Calculated properties

r²SCAN-D4//ωB97X-D3(BJ) predicts that gaseous SiCl3Br (name: bromotrichlorosilane) (remark: not checked against measurements) has an adiabatic electron affinity of 1.06 eV and an anion vertical electron detachment energy (VEDE) of 2.90 eV. CCSD(T)//ωB97X-D3(BJ) gives gaseous WHF3 (name: trifluorohydridotungsten) (remark: not checked against measurements; a ground state's spin is unsure) an adiabatic electron affinity of 1.55 eV and an anion vertical electron detachment energy (VEDE) of 2.56 eV. B2GP-PLYP-D3(BJ)//ωB97X-D3(BJ) gives gaseous TeOBr (name: bromooxotellurium) (remark: not checked against measurements; a ground state's spin is unsure) an adiabatic electron affinity of 2.29 eV and an anion vertical electron detachment energy (VEDE) of 2.41 eV. PBE0-D3(BJ)//ωB97X-D3(BJ) predicts that gaseous BMe2(OAc) (name: (acetato)dimethylborane) (remark: not checked against measurements; the ion is at best metastable; a dipole-bound anion wouldn't show in this basis) has an adiabatic electron affinity of -0.28 eV.